{"formula": "Y3Rh2Ga", "sg": "P4/mmm", "xc": "r2SCAN meta-GGA", "Ga 4p electron count per atom (filled states)": 2.2, "occupied Ga 4p band centre relative to E_F [eV]": -2.06}
{"formula": "La4NiPd3", "sg": "Pmm2", "xc": "r2SCAN meta-GGA", "La 5d electron count per atom (filled states)": 2.1, "occupied La 5d band centre relative to E_F [eV]": -2.09, "La 4f electron count per atom (filled states)": 0.2, "occupied La 4f band centre relative to E_F [eV]": -2.05, "Ni 3d electron count per atom (filled states)": 8.9, "occupied Ni 3d band centre relative to E_F [eV]": -1.68}
{"formula": "Tl2TiW3O12", "sg": "C2", "xc": "r2SCAN meta-GGA", "Tl 6s electron count per atom (filled states)": 1.9, "DOS-weighted average of E − E_VBM over occupied Tl 6s states [eV]": -2.29, "Tl 6p electron count per atom (filled states)": 0.4, "DOS-weighted average of E − E_VBM over occupied Tl 6p states [eV]": -2.27, "Ti 3d electron count per atom (filled states)": 1.9, "DOS-weighted average of E − E_VBM over occupied Ti 3d states [eV]": -2.93}
{"formula": "MgZnMnF6", "sg": "P-31c", "xc": "r2SCAN+U", "Zn 3d electron count per atom (filled states)": 10, "DOS-weighted average of E − E_VBM over occupied Zn 3d states [eV]": -4.26, "Mn 3d electron count per atom (filled states)": 5.1, "DOS-weighted average of E − E_VBM over occupied Mn 3d states [eV]": -1.38, "F 2p electron count per atom (filled states)": 5.8, "DOS-weighted average of E − E_VBM over occupied F 2p states [eV]": -4.06}
{"formula": "Ca2YSe3", "sg": "Immm", "xc": "r2SCAN+rVV10", "Y 4d electron count per atom (filled states)": 2.1, "Se 4p electron count per atom (filled states)": 5.1, "occupied Se 4p band centre relative to E_F [eV]": -4.70}
{"formula": "Mg3In2Bi", "sg": "P4/mmm", "xc": "r2SCAN meta-GGA", "In 5s electron count per atom (filled states)": 1.5, "occupied In 5s band centre relative to E_F [eV]": -5.38, "In 5p electron count per atom (filled states)": 2.8, "occupied In 5p band centre relative to E_F [eV]": -2.93, "Bi 6s electron count per atom (filled states)": 1.9, "occupied Bi 6s band centre relative to E_F [eV]": -11.19}
{"formula": "CeSc2I6", "sg": "C2/m", "xc": "r2SCAN+rVV10", "Ce 5d electron count per atom (filled states)": 2.1, "Ce 4f electron count per atom (filled states)": 1.3, "DOS-weighted average of E − E_VBM over occupied Ce 4f states [eV]": -0.18, "Sc 3d electron count per atom (filled states)": 1.8, "DOS-weighted average of E − E_VBM over occupied Sc 3d states [eV]": -2.55, "I 5p electron count per atom (filled states)": 5.3}
{"formula": "YbMgSi", "sg": "Pnma", "xc": "r2SCAN meta-GGA", "Yb 5d electron count per atom (filled states)": 2.0, "occupied Yb 5d band centre relative to E_F [eV]": -3.37, "Yb 4f electron count per atom (filled states)": 13.8, "occupied Yb 4f band centre relative to E_F [eV]": -0.23, "Si 3p electron count per atom (filled states)": 3.6, "occupied Si 3p band centre relative to E_F [eV]": -2.37}
{"formula": "Nb4V2Ge3C3", "sg": "C2/c", "xc": "r2SCAN meta-GGA", "Ge 4p electron count per atom (filled states)": 2.8, "occupied Ge 4p band centre relative to E_F [eV]": -3.50, "C 2p electron count per atom (filled states)": 3.2, "occupied C 2p band centre relative to E_F [eV]": -4.66}
{"formula": "CoCrV4O12", "sg": "P1", "xc": "r2SCAN+U", "O 2p electron count per atom (filled states)": 4.8, "DOS-weighted average of E − E_VBM over occupied O 2p states [eV]": -4.73}
{"formula": "MgBr2·H2O", "sg": "Pnma", "xc": "r2SCAN+rVV10", "O 2p electron count per atom (filled states)": 5.1, "DOS-weighted average of E − E_VBM over occupied O 2p states [eV]": -4.54, "H 1s electron count per atom (filled states)": 0.4, "DOS-weighted average of E − E_VBM over occupied H 1s states [eV]": -7.34, "Br 4p electron count per atom (filled states)": 5.7, "DOS-weighted average of E − E_VBM over occupied Br 4p states [eV]": -1.15}
{"formula": "ScGe3", "sg": "Cmcm", "xc": "r2SCAN meta-GGA", "Sc 3d electron count per atom (filled states)": 2.0, "occupied Sc 3d band centre relative to E_F [eV]": -2.16, "Ge 4s electron count per atom (filled states)": 1.4, "occupied Ge 4s band centre relative to E_F [eV]": -8.41, "Ge 4p electron count per atom (filled states)": 2.7, "occupied Ge 4p band centre relative to E_F [eV]": -3.38}
{"formula": "TlHg2InCl4", "sg": "P1", "xc": "r2SCAN+rVV10", "Tl 6s electron count per atom (filled states)": 2.0, "DOS-weighted average of E − E_VBM over occupied Tl 6s states [eV]": -5.05, "Tl 6p electron count per atom (filled states)": 0.9, "Hg 5d electron count per atom (filled states)": 10, "DOS-weighted average of E − E_VBM over occupied Hg 5d states [eV]": -5.75, "In 5s electron count per atom (filled states)": 0.8}
{"formula": "Ba2CrSnO6", "sg": "I4/mmm", "xc": "r2SCAN+U", "Ba 5p electron count per atom (filled states)": 5.9, "DOS-weighted average of E − E_VBM over occupied Ba 5p states [eV]": -10.31, "Cr 3d electron count per atom (filled states)": 4.0, "DOS-weighted average of E − E_VBM over occupied Cr 3d states [eV]": -2.98, "Sn 5s electron count per atom (filled states)": 0.6, "DOS-weighted average of E − E_VBM over occupied Sn 5s states [eV]": -7.04}
{"formula": "HfRhIrIn", "sg": "F-43m", "xc": "r2SCAN meta-GGA", "In 5s electron count per atom (filled states)": 1.1, "occupied In 5s band centre relative to E_F [eV]": -7.28, "In 5p electron count per atom (filled states)": 2.3, "occupied In 5p band centre relative to E_F [eV]": -4.15}
{"formula": "C4H4N4O8", "sg": "P-1", "xc": "r2SCAN+rVV10", "N 2p electron count per atom (filled states)": 2.1, "DOS-weighted average of E − E_VBM over occupied N 2p states [eV]": -7.11}
{"formula": "La4Co3MnO12", "sg": "P-1", "xc": "r2SCAN+U", "Mn 3d electron count per atom (filled states)": 4.8, "DOS-weighted average of E − E_VBM over occupied Mn 3d states [eV]": -4.42, "O 2p electron count per atom (filled states)": 4.9, "DOS-weighted average of E − E_VBM over occupied O 2p states [eV]": -3.12}
{"formula": "Dy2V2O7", "sg": "Fd-3m", "xc": "r2SCAN+U", "Dy 5d electron count per atom (filled states)": 1.2, "DOS-weighted average of E − E_VBM over occupied Dy 5d states [eV]": -4.22, "V 3d electron count per atom (filled states)": 2.9, "DOS-weighted average of E − E_VBM over occupied V 3d states [eV]": -3.43, "O 2p electron count per atom (filled states)": 4.9, "DOS-weighted average of E − E_VBM over occupied O 2p states [eV]": -3.54}
{"formula": "RbPuF4", "sg": "Pnma", "xc": "r2SCAN+U", "Rb 4p electron count per atom (filled states)": 5.9, "DOS-weighted average of E − E_VBM over occupied Rb 4p states [eV]": -10.87, "Pu 6d electron count per atom (filled states)": 0.9, "DOS-weighted average of E − E_VBM over occupied Pu 6d states [eV]": -6.17, "Pu 5f electron count per atom (filled states)": 5.1, "DOS-weighted average of E − E_VBM over occupied Pu 5f states [eV]": -0.90}
{"formula": "Li4AlTcO6", "sg": "C2", "xc": "r2SCAN meta-GGA", "Al 3p electron count per atom (filled states)": 0.6, "occupied Al 3p band centre relative to E_F [eV]": -5.48, "Tc 4d electron count per atom (filled states)": 4.6, "occupied Tc 4d band centre relative to E_F [eV]": -4.64, "O 2p electron count per atom (filled states)": 5.1, "occupied O 2p band centre relative to E_F [eV]": -3.90}
{"formula": "Sc2CrRh9", "sg": "P4/mmm", "xc": "r2SCAN meta-GGA", "Sc 3d electron count per atom (filled states)": 1.8, "occupied Sc 3d band centre relative to E_F [eV]": -2.53, "Cr 3d electron count per atom (filled states)": 4.9, "occupied Cr 3d band centre relative to E_F [eV]": -2.38, "Rh 4d electron count per atom (filled states)": 8.3, "occupied Rh 4d band centre relative to E_F [eV]": -2.68}
{"formula": "C7H10ClN", "sg": "Pca21", "xc": "r2SCAN+rVV10", "C 2p electron count per atom (filled states)": 2.9, "DOS-weighted average of E − E_VBM over occupied C 2p states [eV]": -4.21, "H 1s electron count per atom (filled states)": 0.6, "DOS-weighted average of E − E_VBM over occupied H 1s states [eV]": -5.64, "N 2p electron count per atom (filled states)": 3.9, "DOS-weighted average of E − E_VBM over occupied N 2p states [eV]": -7.68}
{"formula": "La2Mn2O7", "sg": "Fd-3m", "xc": "r2SCAN+U", "La 5d electron count per atom (filled states)": 1.1, "DOS-weighted average of E − E_VBM over occupied La 5d states [eV]": -2.59, "La 4f electron count per atom (filled states)": 0.2, "DOS-weighted average of E − E_VBM over occupied La 4f states [eV]": -1.61, "Mn 3d electron count per atom (filled states)": 4.8, "DOS-weighted average of E − E_VBM over occupied Mn 3d states [eV]": -3.51}
{"formula": "HfPd3In2", "sg": "Cmmm", "xc": "r2SCAN meta-GGA", "Hf 5d electron count per atom (filled states)": 2.8, "occupied Hf 5d band centre relative to E_F [eV]": -3.21, "Pd 4d electron count per atom (filled states)": 9.3, "occupied Pd 4d band centre relative to E_F [eV]": -3.69, "In 5s electron count per atom (filled states)": 1.1, "occupied In 5s band centre relative to E_F [eV]": -6.50}
{"formula": "Sc4SnSbO", "sg": "Cmcm", "xc": "r2SCAN meta-GGA", "Sb 5s electron count per atom (filled states)": 1.5, "occupied Sb 5s band centre relative to E_F [eV]": -10.34, "Sb 5p electron count per atom (filled states)": 4.0, "occupied Sb 5p band centre relative to E_F [eV]": -3.49, "O 2p electron count per atom (filled states)": 4.9, "occupied O 2p band centre relative to E_F [eV]": -6.63}
{"formula": "Rb5AuBi2", "sg": "R-3m", "xc": "r2SCAN+rVV10", "Rb 4p electron count per atom (filled states)": 6.0, "DOS-weighted average of E − E_VBM over occupied Rb 4p states [eV]": -12.44, "Au 5d electron count per atom (filled states)": 9.8, "DOS-weighted average of E − E_VBM over occupied Au 5d states [eV]": -3.63, "Bi 6s electron count per atom (filled states)": 1.8, "DOS-weighted average of E − E_VBM over occupied Bi 6s states [eV]": -9.65}
{"formula": "Y9Mg5Ni4", "sg": "P4/mmm", "xc": "r2SCAN meta-GGA", "Y 4d electron count per atom (filled states)": 2.3, "occupied Y 4d band centre relative to E_F [eV]": -1.57, "Ni 3d electron count per atom (filled states)": 8.9, "occupied Ni 3d band centre relative to E_F [eV]": -1.89}
{"formula": "LaAgAl3", "sg": "Cmcm", "xc": "r2SCAN meta-GGA", "La 5d electron count per atom (filled states)": 2.3, "occupied La 5d band centre relative to E_F [eV]": -2.00, "La 4f electron count per atom (filled states)": 0.1, "occupied La 4f band centre relative to E_F [eV]": -1.61, "Ag 4d electron count per atom (filled states)": 9.7, "occupied Ag 4d band centre relative to E_F [eV]": -5.80}
{"formula": "ScTa2NbC4", "sg": "P2/m", "xc": "r2SCAN meta-GGA", "Sc 3d electron count per atom (filled states)": 1.9, "Ta 5d electron count per atom (filled states)": 3.6, "Nb 4d electron count per atom (filled states)": 3.8, "C 2p electron count per atom (filled states)": 3.4, "occupied C 2p band centre relative to E_F [eV]": -4.04}
{"formula": "Cs2OsCl4F2", "sg": "I4/mmm", "xc": "r2SCAN+rVV10", "F 2p electron count per atom (filled states)": 5.5, "DOS-weighted average of E − E_VBM over occupied F 2p states [eV]": -5.44}
{"formula": "LaMgPtZn2", "sg": "Imm2", "xc": "r2SCAN meta-GGA", "La 5d electron count per atom (filled states)": 2.5, "occupied La 5d band centre relative to E_F [eV]": -2.45, "La 4f electron count per atom (filled states)": 0.2, "occupied La 4f band centre relative to E_F [eV]": -1.91, "Pt 5d electron count per atom (filled states)": 9.2, "occupied Pt 5d band centre relative to E_F [eV]": -3.44}
{"formula": "Li2Cu2ZrSe4", "sg": "C2/m", "xc": "r2SCAN meta-GGA", "Cu 3d electron count per atom (filled states)": 9.7, "DOS-weighted average of E − E_VBM over occupied Cu 3d states [eV]": -2.41, "Zr 4d electron count per atom (filled states)": 2.8, "Se 4p electron count per atom (filled states)": 4.9, "DOS-weighted average of E − E_VBM over occupied Se 4p states [eV]": -3.53}